According to ωB97X-D3(BJ), the reactant-side complex (gas-phase protolysis, Ta(CH3O)2F3 + CH3OH → Ta(CH3O)3F2 + HF) (2S+1 = 1) has a Ta-F internuclear distance for the bond broken in going from reactants to products of 1.93 Å, a Mayer bond order of the Ta–F bond broken in the reaction of 0.90, a H-O internuclear distance for the bond broken in going from reactants to products of 0.97 Å, a Mayer bond order of the H–O bond broken in the reaction of 0.94, a r_Ta–O (bond formed during the reaction) of 2.29 Å and a Mayer bond order (MBO) of the Ta–O bond created during the reaction of 0.34.
At the r2SCAN level, a Zn atom (bonded to 5 O; 3.99 Å from the defect) at an O vacancy holding one H (charge +1; as H on metal; the missing O was bonded to 1 Ga and 2 Zn; nearest metals Zn at 1.7 Å, Zn at 1.9 Å, Ga at 2.4 Å, Zn at 2.8 Å and Zn at 2.8 Å) in Ga-Zn-O in the amorphous phase (Ga:Zn at. ratio 1:5) (remark: such values missed their lab check; a learned potential made the glass) shows a ⁶⁷Zn NMR quadrupolar coupling parameter C_Q of -22.6 MHz and an electric field gradient asymmetry parameter of 0.69.
According to r2SCAN, O interstitial near the amorphous Al2O3/amorphous In3GaZn2O8 interface (2.2 Å into amorphous Al2O3 from interface 1, bonded to 1 Al + 1 In + 1 O at charge +2 and to 2 Al + 1 In at charge -2) (remark: one site in one model; shallow levels aren't counted) has a stable charge state at the a-In3GaZn2O8 VBM of 1 e and a thermodynamically stable charge state for EF at the a-In3GaZn2O8 CBM of -1 e.
At the r2SCAN level, a neutral monovacancy in Ta [No. 136] (energetically most favorable Ta site) (remark: not checked against measurements) shows a formation energy of 3.20 eV. When Ta (bcc, Im-3m) is measured, the vacancy formation energy is 2.8 eV.
At the harmonic transition-state theory on RPBE//rev-vdW-DF2 level, the decomposition of RhCl(CO)2* to RhCl(CO)* + CO* on Cl-covered Al/Rh-terminated RhAl(110) at 5.9 Cl/nm² (slab area 1.01 × 10⁻¹⁴ cm² per cell) (remark: may be too fast, as any rise to the separated fragments isn't counted) shows a decadic logarithm of the reactive sticking coefficient at 300 °C in the absence of blocking by the layer of -10.2.
At the ωB97M-V/C-PCM//B3LYP-D4 level, the aqueous cleavage of the In-N bond of In(OH)F(H2O)-NHIn(OH)2(H2O) (a cluster model of InN) by HF (3 further explicit waters, etchant at 1 mol/L, a path on which the metal first binds the new group) (remark: this method missed its lab check; includes the metal's uptake of water; the metal may hold too few waters; forms with a further bridge, which can be much lower, were left out) shows a G(reactant complex) − G(separated reactants) at 25 °C of -86.2 kJ/mol, a G(TS1) − G(separated reactants) for In–F formation at 25 °C of -61.8 kJ/mol, a free energy at 25 °C of the intermediate with the bond unbroken and a new non-aqua ligand on the metal centre, relative to the isolated reactants of -100.1 kJ/mol and a product-complex free energy at 25 °C, referenced to the free reactants of -110.5 kJ/mol.
According to HSE06, interstitial H near the interface of HfO2 on GaAs(110) (1.7 Å into the amorphous HfO2 from interface 2, the lower (110) face of GaAs against HfO2, bonded to 1 O at charge +1, bonded to 1 Ga + 1 Hf at charge -1) (remark: one site in one model; its depth differs with its charge) has a net spin magnetic moment in charge state -1 of 0.00 Bohr magnetons, a shortest bond length of the H atom, to Ga, charge state -1 of 1.837 Å and an intrinsic atomic orbital (IAO) partial charge of H in charge state -1 of -0.23 e.
According to r2SCAN+rVV10, the reaction HF(g) → HF(surface, split or whole) on β-Si3N4(10-10) with 4.5 NH2 and 4.5 NH per nm², after adsorbing 6.0 HF per nm² (1.32 nm² cell) (remark: not checked against measurements) has a coverage-averaged reaction energy, 0 → this coverage of -1.43 eV and a mean reaction energy between 4.5 nm⁻² and this coverage of -1.11 eV.
According to transition-state theory on RPBE with r2SCAN+rVV10's prefactor, Pt/Ag(111) (single adatom, 1.5% biaxial compression) (remark: not checked against measurements; only a scale, as the barrier is under 3 kT) has a k_hop per path along the easiest direction (T = 25 °C) of 4.5e+11 s⁻¹, a k_hop per path along the easiest direction (T = 100 °C) of 5.9e+11 s⁻¹, a k_hop per path along the easiest direction (T = 250 °C) of 8.1e+11 s⁻¹ and a k_hop per path along the easiest direction (T = 400 °C) of 9.7e+11 s⁻¹.
At the RPBE level, Ge at the (11-21)[1-100] symmetric tilt grain boundary of hcp Ru (one solute per 0.84 nm² of boundary area) (remark: only its sign in r2SCAN was checked against measurements) shows a solute-induced change in the work of separation per solute atom in the Rice-Wang model, solute staying where cleavage leaves it (negative = embrittling) of -1.68 eV.
According to HSE06 on r2SCAN geometries, an H on metal at an O vacancy holding one H (charge -1; with two electrons trapped on metals) in amorphous In-Ga-Zn oxide (In:Ga:Zn = 1:1:2) (remark: such values missed their lab check, which had only other elements; a learned potential made the glass; most sites may ionize in a larger cell; some sites include a lasting rearrangement of the glass; most sites are probably less stable than at charge +1) has an average absolute value of C_Q(²H) across 29 sites of 0.064 MHz, a smallest ²H NMR quadrupolar coupling magnitude C_Q in a set of 29 sites of 0.032 MHz, an upper end of the range of ²H C_Q magnitudes at 29 sites of 0.101 MHz, a standard deviation (1σ) of the magnitude of the ²H quadrupolar coupling constant C_Q over 29 sites of 0.019 MHz, an average absolute quadrupolar coupling constant C_Q of H-2, 8 sites bonded to 1 Ga and 1 Zn of 0.078 MHz and an average absolute quadrupolar coupling constant C_Q of H-2, 5 sites bonded to 1 In and 1 Zn of 0.065 MHz.
According to TASK on r2SCAN geometries, AlAs (F-43m) with Si replacing 1.56% of the Al atoms (3.4×10²⁰ cm⁻³) (without spin-orbit coupling, periodic arrangement of neutral dopant atoms, undoped bulk r2SCAN cell dimensions) (remark: not checked against measurements) has a VBM energy of the doped crystal relative to the pristine VBM, after alignment at the host cores of -0.013 eV, a Bloch character retained by the valence band edge of 99 %, a Si character of the VBM of 0.1 %, a shift of the conduction band minimum on doping, referenced to the host atomic cores of -0.060 eV, a retained spectral weight at the conduction band minimum (CBM) of 98 % and an atom-projected weight of Si at the conduction band edge EC of 3.5 %.
At the r2SCAN ΔSCF on r2SCAN+rVV10 geometries level, a surface As atom (bonded to 3 Ga, and to Ti of the adsorbate; 0.4 Å below the adsorbate-free surface's top heavy atom) beside intact adsorbed TiCl4 on clean GaAs(110) (0.74 nm⁻² coverage) (remark: its lab check passed, but had no case like this; its calibration, in a metal, may not carry over) shows an As 3d5/2 core ionization energy (relative to the vacuum level of the surface with no adsorbate, calibrated using one experimental peak) of 45.85 eV.
At the optB88-vdW//rev-vdW-DF2 level, the reaction Hf(CH3O)(MeCp)2(NH2)* → Hf(CH3O)(MeCp)2(NH)* + H* on Hf/N-terminated HfN(100) (remark: the same calculation in rev-vdW-DF2 missed its lab check) shows a transition-state energy relative to the adsorbed reactant of 1.35 eV.
At the r2SCAN level, an O vacancy with 2 N in place of 2 O beside it near the interface of amorphous SiO2 on amorphous InGaZnO4 (model 2) (0.5 Å into the amorphous InGaZnO4 from interface 2) (remark: one site in one model; a metastable level in HSE06; the glass itself may hold the carrier; involves a charge at which two N have bonded as N2 or its anion; the defect moves or rebonds away from this site; includes a wider rearrangement of the stack; an unsure charge correction; the same calculation in HSE06 missed its lab check) shows a Fermi level above the amorphous InGaZnO4 VBM at which charge states +2 and +1 have equal formation energy of 1.34 eV.
According to r2SCAN, an O atom (bonded to 3 In and 1 Ga; 3.61 Å from the defect) at an O vacancy holding one H (charge -1; as H on metal; the missing O was bonded to 2 In and 1 Ga; nearest metals Ga at 1.7 Å, In at 1.8 Å, In at 2.2 Å, Ga at 3.1 Å and Ga at 3.4 Å) in amorphous In-Ga-Zn oxide (In:Ga:Zn = 3:2:1) (remark: not checked against measurements; a learned potential made the glass; it may ionize in a larger cell; metals trap two of the electrons, and in HSE06 such forms are almost never as stable as charge +1; without the cell's charged background, about 0.2 eV higher per unit of positive charge; with the core hole its sign may differ) has an initial-state contribution to the O 1s binding energy shift from the average over O atoms in the defect-free film of -0.19 eV and an initial-state oxygen 1s core-electron binding energy minus that of the same atom without the defect of 0.08 eV.
According to PBE0-D4//rev-vdW-DF2, solid Fe(C5H7O3)3 (C5H7O3 has SMILES COC(=O)C=C(C)[O-]) (hypothetical molecular crystal built by substitution into the Al analogue's structure, P-1, 2 f.u. per primitive cell) (remark: the same calculation in rev-vdW-DF2 missed its lab check on differences between like compounds) has a static-lattice sublimation energy of 130.6 kJ/mol, a subl. enthalpy (298 K) of 126.0 kJ/mol and a D4 vdW part of the vibrationless sublimation energy of 125.1 kJ/mol.
At the r2SCAN level, Sn on N's site in MoN [Pnma] shows a partial charge on tin from Bader analysis of -0.14 e, a local magnetic moment on Sn of 0 Bohr magnetons, a trace of the relaxation volume tensor of 19.6 Å3, a shortest Sn-Mo interatomic distance of 2.44 Å and a shortest Sn-N interatomic distance of 2.86 Å.
At the harmonic transition-state theory on RPBE//rev-vdW-DF2 level, SiI2N(CH3)2(ads) → SiIN(CH3)2(ads) + I(ads) on Ti5Si3(0001) with mixed Si/Ti termination (remark: the program warned about an electronic state) shows a log10 of the forward rate constant in s⁻¹ at 200 °C of 5.4, a log10 of the forward rate constant in s⁻¹ at 300 °C of 6.7, a log10 of the forward rate constant in s⁻¹ at 400 °C of 7.6 and a common logarithm of the rate constant of the back reaction in s⁻¹ per site, at 300 °C and unit coverages of -4.1.
At the rev-vdW-DF2 on r2SCAN+rVV10 geometries level, the reaction Si-N + HCl → Si-Cl + H-N of one molecule with one Si-N bond in amorphous Si2N2O (at one 1.72 Å bond picked for a low transition state, with the attacked Si bonded to 1 O and 3 N, and the leaving N to 3 Si at angles of 87° and 122° to the bond) (remark: not checked against measurements; a learned potential made the glass) shows a reactant complex energy with respect to the isolated molecule and the empty glass of 0.33 eV.
According to HSE06-D3(BJ)//r2SCAN+rVV10, the ligand transfer F* + AlCl(CH3)2 → Cl* + AlF(CH3)2, which hands Cl to a top Sn atom (originally bonded to 5 O and 1 F) on fluorine-terminated rutile SnO2(110) at 9.3 F nm⁻² (periodic surface cell, 1.29 nm² in area) (remark: not checked against measurements; other bonds change too; sensitive to the slab's thickness) has a reaction energy ΔE = E(separated products) − E(separated reactants) of -0.53 eV.
At the HSE06 level, B on Si's site next to interstitial Li in α-quartz SiO2 [P3221] (charge -1, spin 1/2, about C1 symmetry) (remark: this charge is never the stable one) shows a summed spin population Σρ(B) of 0.00 electrons, a summed spin population Σρ(Li) of 0.19 electrons, a summed spin population Σρ(O) of 0.39 electrons and a summed spin population Σρ(Si) of 0.43 electrons.
According to r2SCAN, a Ga atom (bonded to 5 O; 3.85 Å from the defect) at an O vacancy (charge +2; the missing O was bonded to 3 Ga; nearest metals Ga at 2.4 Å, Ga at 2.5 Å, Ga at 2.7 Å, Ga at 3.1 Å and Ga at 3.7 Å) in amorphous Ga2O3 (remark: not checked against measurements; a learned potential made the glass; includes a lasting rearrangement of the glass; without the cell's charged background, about 0.2 eV higher per unit of positive charge; with the core hole its sign may differ) has an initial-state contribution to the Ga 1s binding energy shift from the average over Ga atoms in the defect-free film of 0.28 eV and an initial-state gallium 1s core-electron binding energy minus that of the same atom without the defect of 0.17 eV.
According to ωB97X-D3(BJ), the transition state of the gas-phase ligand exchange Mo(N(CH3)2)4 + AlH3 → MoH(N(CH3)2)3 + AlH2(N(CH3)2) (2-step reaction in the singlet state, step 2) has a Mo-N internuclear distance for the bond broken in going from reactants to products of 2.36 Å, a Mayer bond order of the Mo–N bond broken in the reaction of 0.33, an Al-H internuclear distance for the bond broken in going from reactants to products of 1.73 Å, a Mayer bond order of the Al–H bond broken in the reaction of 0.49, a r_Mo–H (bond formed during the reaction) of 1.84 Å and a Mayer bond order (MBO) of the Mo–H bond created during the reaction of 0.47.